Computed values

atomic F adlayer on N/Ti-terminated TiN(100), 1.07 nm² cell | r2SCAN+rVV10//rev-vdW-DF2 (remark: not checked against measurements; the surface itself rearranges; at best metastable in rev-vdW-DF2; may be far too high, as forms that rebuild the surface were set aside) | average formation energy per adsorbate at a coverage of 16.8 nm⁻², relative to gas-phase F₂: -3.66 eV
amorphous InGaZnO₄ with a low mass density of 5.24 g cm⁻³, O atom (bonded to 1 Ga and 2 Zn; 2.96 Å from the defect) at an O vacancy holding two H (charge +2; as one H on metal and a hydroxyl; the missing O was bonded to 2 Ga and 1 Zn; nearest metals Ga at 1.8 Å, Zn at 2.0 Å, Ga at 2.7 Å, Zn at 3.1 Å and Zn at 3.6 Å) | r2SCAN (remark: such values missed their lab check; a learned potential made the glass; the sign means little, as η is near 1) | ¹⁷O quadrupole coupling C_Q (eQV_zz/h): -4.58 MHz | EFG asymmetry parameter η: 0.96
gas-phase dissociative ionization e⁻ + Sn(NMe2)3 → Sn(NMe2)2⁺ + NMe2 + 2 e⁻ | ωB97M-V//ωB97X-D3(BJ) (remark: not checked against measurements) | Eth (thermochemical, 0 K): 7.90 eV
bare Mo(110) surface, surface Mo atom (bonded to 10 Mo, and to C of the adsorbate; level with the adsorbate-free surface's top heavy atom) beside intact adsorbed Ta(NMe2)5, coverage 0.89 per nm² | r2SCAN ΔSCF on r2SCAN+rVV10 geometries (remark: its lab check passed, but had no case like this; partly dissociated, with a bond stretched by over 18%; at best metastable, as a reacted form is lower) | Fermi-referenced Mo 3d5/2 XPS binding energy calibrated to a single measured peak: 227.68 eV | Mo 3d5/2 CLS relative to the substrate component: -0.22 eV | initial-state contribution to the Mo 3d5/2 core-level shift relative to the substrate peak: -0.09 eV | ΔBE_final(Mo 3d5/2) vs. substrate peak: -0.13 eV
SnO₂ (P42/mnm) heavily doped with Cl to 1.7×10²¹ cm⁻³ (3.12% substitution of O), periodic array of neutral dopants, at the undoped r2SCAN lattice, site symmetry mm2, no spin-orbit coupling | TASK on r2SCAN geometries (remark: not checked against measurements; another form is close in energy, and other methods may prefer it) | electron–dopant coupling strength (RMS matrix element × cell volume, Δk = 0.82 Å⁻¹, 1.90 eV from the CB edge): 36 eV Å³
V_O + S near the interface of a-SiO₂ on a-InGaZnO₄ (model 2), 2.3 Å into the amorphous InGaZnO4 from interface 1 | HISS (remark: one site in one model; a metastable level in HSE06; the glass itself may hold the carrier; the same calculation in HSE06 missed its lab check) | (+1/0) charge transition level above the a-InGaZnO₄ VBM: 0.75 eV
isolated neutral Hg–Hg diatomic system, lowest electronic state found | scalar-relativistic r2SCAN | energy of the highest occupied orbital at an internuclear distance of 1.6 Å: -3.94 eV | energy of the highest occupied orbital at an internuclear distance of 1.8 Å: -4.50 eV | energy of the highest occupied orbital at an internuclear distance of 2 Å: -4.89 eV | energy of the highest occupied orbital at an internuclear distance of 2.2 Å: -5.20 eV | energy of the highest occupied orbital at an internuclear distance of 2.4 Å: -5.47 eV | energy of the highest occupied orbital at an internuclear distance of 2.6 Å: -5.71 eV
gas-phase dissociative ionization e⁻ + Rh(thd) → Rh + thd⁺ (rearranged) + 2 e⁻, thd: 2,2,6,6-tetramethyl-3,5-heptanedionato | ωB97M-V//ωB97X-D3(BJ) (remark: not checked against measurements; a ground state's spin is unsure; spin-contaminated; an atom's spin-orbit lowering may be too small) | Eth (thermochemical, 0 K): 9.57 eV